Gd-substituted AlN in the zinc blende structure, with a Gd cation site fraction of 33.3% (stress-free, one quasi-random Al32Gd16N48 cell) was studied in r²SCAN (remark: not checked against measurements), where its a lattice parameter equals 4.678 Å. The reaction O-H* + RuCpEt(CO)2 → O-Ru(C5H5)(CO)2* + C2H6 (RuCpEt(CO)2 = dicarbonyl(cyclopentadienyl)(ethyl)ruthenium) on non-crystalline SiO$_2$ with 4.1 surface OH groups per square nanometer (1.45 nm² cell, gas at 10 Pa) was studied in transition-state theory on r2SCAN+rVV10 (remark: this method missed its lab check on sticking probabilities; an approximate top, which may be no true saddle; one patch of a glass that a learned potential made; the slab has a lower form), where its log₁₀ of the net reaction rate per surface site (s⁻¹) at 150 °C, side reactions ignored equals -2.1, its log₁₀ of the net reaction rate per surface site (s⁻¹) at 250 °C, side reactions ignored equals -2.0, its log₁₀ of the net reaction rate per surface site (s⁻¹) at 350 °C, side reactions ignored equals -1.8 and its log₁₀ of the net reaction rate per surface site (s⁻¹) at 450 °C, side reactions ignored equals -1.7. An ordered monolayer of the phosphonic acid C6H7O3P (R-PO(OH)2 → RPO3H* + ½ H2, R = phenyl) on clean tungsten (110) surface was studied in r2SCAN+rVV10 on rev-vdW-DF2 geometries (remark: this kind of calculation missed its lab check), where its molecular areal density of lowest energy per molecule (candidates 3.54, 4.04 and 4.72) equals 4.72 molecules/nm². An O atom (bonded to 1 In, 1 Ga and 2 Zn; 2.79 Å from the defect) at an O vacancy (charge +2; the missing O was bonded to 1 In and 3 Zn; nearest metals Zn at 2.2 Å, In at 2.3 Å, Zn at 2.5 Å, Zn at 2.5 Å and Zn at 3.4 Å) in a-In–Ga–Zn–O with cation ratio In:Ga:Zn = 3:1:2 was studied in HSE06 on r2SCAN geometries (remark: such values missed their lab check; a learned potential made the glass), where its ¹⁷O QCC (C_Q) equals 2.45 MHz. Within LAK, NbRh (P2/m) (remark: not checked against measurements; the lattice has imaginary phonons at 295 K in one or more functionals) is found to have an areal ballistic conductance for transport normal to the (111) plane of 1.03 ×10¹⁵ S/m² and a mean ballistic G/A, averaged over all planes of 0.956 ×10¹⁵ S/m². the reaction RuOF$_2$(g) → RuOF(g) + F(g) was studied in r2SCAN-D4//ωB97X-D3(BJ) (remark: not checked against measurements; a ground state's spin is unsure), where its BDE at 0 K equals 4.55 eV. The reaction Zn* + 2 HCl(g) + 2 PMe3(g) → Zn vacancy holding 2 H + ZnCl2(PMe3)2(g) at a top Zn atom (originally bonded to 3 O) on bare wurtzite ZnO(10-10) (1.34 nm² cell) was studied in HSE06-D3(BJ)//r2SCAN+rVV10 (remark: not checked against measurements), where its overall reaction energy, normalised to the number of atoms removed equals -3.36 eV. bond cleavage in SiClCH3* to yield CH3* and SiCl* on the Si-terminated TiSi(210) slab (bulk cell with b < c < a) was studied in harmonic transition-state theory on RPBE//rev-vdW-DF2, where its log10 k$_f$(200 °C) in s⁻¹ equals -2.0, its log10 k$_f$(300 °C) in s⁻¹ equals 0.7, its log10 k$_f$(400 °C) in s⁻¹ equals 2.5 and its log10 of the backward rate constant in site⁻¹ s⁻¹ at 300 °C and unit coverages equals 9.5. An O atom (neighbours Zn at 1.95 Å (which has 4 O), Ga at 1.96 Å (4 O), In at 2.11 Å (5 O), In at 2.26 Å (6 O); 2.46 Å from the defect) at interstitial H (charge -1; as H on metal; nearest metals Ga at 1.6 Å, Ga at 1.8 Å, Ga at 2.6 Å, Zn at 2.7 Å and Zn at 3.4 Å) in low-density amorphous InGaZnO$_4$ (5.24 g/cm³) was studied in LAK on r2SCAN geometries (remark: such values missed their lab check; a learned potential made the glass; usually not the lowest form at this charge), where its ¹⁷O QCC (C_Q) equals 3.16 MHz and its asymmetry parameter η of the electric field gradient tensor equals 0.25. Within PBEsol on r2SCAN geometries, dissolved Au in TaSi2 (P6222) (rich limits set by the pure elements or spontaneous vacancies, ignoring other compounds) (remark: not checked against measurements) is found to have an activation energy for interstitial diffusion at equilibrium under Ta-rich conditions, referenced to the most stable site of 5.11 eV and an activation energy for interstitial diffusion at equilibrium under Si-rich conditions, referenced to the most stable site of 4.24 eV. Within ωB97X-D3(BJ), gaseous SiHFCl2 (name: dichlorofluorosilane) is found to have a q$_{Hirshfeld}$(Si) of 0.43 e, a q$_{Hirshfeld}$(H) of -0.05 e, a q$_{Hirshfeld}$(F) of -0.19 e and a Hirshfeld atomic charge of each Cl of -0.10 e. gaseous B(vinyl) (name: vinylboron) was studied in ωB97M-V//ωB97X-D3(BJ) (remark: not checked against measurements), where its IE_v equals 8.65 eV, its adiabatic ionization potential equals 8.54 eV, its vertical electron affinity (VEA) equals 0.24 eV, its AEA equals 0.61 eV and its negative-ion vertical detachment energy equals 0.79 eV. Within r2SCAN+rVV10, the reaction [C4H9S]* + Ru(dmbd)(CO)3 → [C4H9S]Ru(dmbd)(CO)2* + CO (Ru(dmbd)(CO)3 = tricarbonyl(2,3-dimethylbutadiene)ruthenium) at a full inhibitor layer of butanethiol (bound by BuSH → C4H9S* + ½ H2; 6.1 per nm²), less one molecule per cell, on pristine Cu(111) (1.48 nm² cell) (remark: not checked against measurements; a spectator ligand has slipped on or left its metal) is found to have an adsorbed-product state energy with respect to the isolated reactants of 2.38 eV and a reaction energy including product desorption, relative to the separated reactants of 2.26 eV. Hg (P6/mmm, no. 191) (r2SCAN structure) was studied in r2SCAN+SOC (remark: the lattice has imaginary phonons at 295 K in one or more functionals), where its v$_F$ (Fermi-surface average) equals 11.8 ×10⁵ m/s. Al-terminated L12 Al3Sc(100) with 8.2 O atoms per nm², deposited at random and annealed (mean of 2 samples, 134 Å² surface cell) was studied in LAK + Boltzmann transport (remark: the same calculation in r2SCAN missed its lab check on pure metals), where its 1 - p (0 for a specular surface) equals 0.760 and its thickness-normalised excess resistivity Δρ·d for one surface of a thick film equals 20.44 μΩ cm nm. Within r2SCAN+rVV10, monoclinic P21/c HfO$_2$ with 6.25% cation-site Sc doping and 1.56% of O sites vacant for charge compensation (clamped to the polar phase's (111) plane at -3% biaxial strain, in its own lowest orientation, one quasi-random Hf30Sc2O63 cell) (remark: not checked against measurements; the monoclinic phase is strongly distorted) is found to have a shortest pseudocubic lattice parameter of 5.012 Å, an intermediate edge length of the pseudocubic cell of 5.134 Å and a long-axis lattice parameter of the pseudocubic cell of 5.299 Å.